Simulation summary

| Formula | System | Theory | Remark | Electron affinity [eV] |
|---|---|---|---|---|
| ClScTe | two-dimensional crystal | hybrid DFT (HSE06) | doubtful | 4.08 |
| Hf3S8Ti | two-dimensional crystal, -3% in-plane biaxial strain | hybrid DFT (HSE06) | - | 5.33 |
| Br2CoCrS2 | two-dimensional crystal, +2% uniaxial strain along the shortest lattice vector, other dimensions fixed | hybrid DFT (HSE06) | - | 5.25 |
| GeInSbTe4 | two-dimensional crystal | MS2 | doubtful | 4.36 |
| WMoO6 | sheet, +1.6% biaxial strain in its plane | LDA+SOC | doubtful | 6.86 |
| ScSb3Se4Te2 | sheet | DFT (r2SCAN) | doubtful | 4.76 |
| MoS4Sn | two-dimensional crystal | HSEsol | - | 5.89 |
| Bi2Ge2Se5 | two-dimensional crystal, +0.5% in-plane biaxial strain | DFT-LDA | - | 5.16 |
| ZnCl2 (zinc dichloride) | two-dimensional crystal, -0.75% in-plane biaxial strain | HSEsol | - | 2.48 |
| B2NSb | two-dimensional crystal | DFT (r2SCAN) | - | 4.34 |
| AlB3N2P2 | two-dimensional crystal | N12-SX | doubtful | 3.19 |
| YI3 (yttrium(III) iodide) | two-dimensional crystal | EV93 | - | 3.25 |
| SSb4SeTe4 | two-dimensional crystal, -2% uniaxial strain along the shortest lattice vector | DFT (r2SCAN) | doubtful | 4.02 |
| Hg6S3Se2Te | two-dimensional crystal | DFT (r2SCAN) | doubtful | 4.86 |
| SnS2 (tin(IV) sulfide) | two-dimensional crystal, +1.2% in-plane biaxial strain | DFT-LDA | - | 5.47 |
| HfSn2S6 | sheet, +2.4% biaxial strain in its plane | SCAN | - | 5.74 |
| WCrO6 | sheet | LDA+U | doubtful | 8.14 |
| BiInSnTe4 | two-dimensional crystal | DFT (PBEsol) | doubtful | 4.88 |
| SnSe (tin monoselenide) | two-dimensional crystal, +3% in-plane biaxial strain | DFT (r2SCAN) | doubtful: it relaxed to a cell whose proportions differ from the given one's by over 8% | 3.30 |
| CuCl2 (cupric chloride) | two-dimensional crystal, uniaxial strain ε_yy = +1.2%, y in-plane and ⊥ shortest lattice vector | HSE03 | doubtful: this k-mesh is coarse for a metal | 5.59 |
| Hf4Se10Zr | two-dimensional crystal, +1.5% in-plane biaxial strain | optPBE-vdW | - | 5.08 |
| ZrSnS2Se2 | sheet | DFT (r2SCAN) | doubtful | 6.25 |
| Ge2SeTe | two-dimensional crystal, +3% uniaxial strain along the shortest lattice vector, other dimensions fixed | DFT (PBEsol) | doubtful | 3.82 |
| GaIn3Te4 | two-dimensional crystal, +1.5% uniaxial strain along the shortest lattice vector | HSE06@PBE | - | 3.89 |
| Ga2InSe2Te | two-dimensional crystal, +3% in-plane uniaxial strain perpendicular to the shortest lattice vector, other dimensions fixed | DFT (r2SCAN) | doubtful | 4.07 |
| ZrS2 | sheet | DFT (r2SCAN) | - | 5.23 |
| InSe (indium monoselenide) | two-dimensional crystal, -0.8% uniaxial strain along the shortest lattice vector | DFT (PBEsol) | - | 4.33 |
| Pt3S2Te2Se2 | sheet | optB86b-vdW | - | 4.51 |
| S4SeTeZr3 | two-dimensional crystal | rSCAN | - | 5.18 |
| Sn4Se3Te | sheet, +0.75% biaxial strain in its plane | HSE12s | - | 3.25 |
| MgI2 | sheet | DFT-LDA | - | 2.95 |
| SnZnSe2 | sheet, +1.2% biaxial strain in its plane | DFT-LDA | doubtful | 4.57 |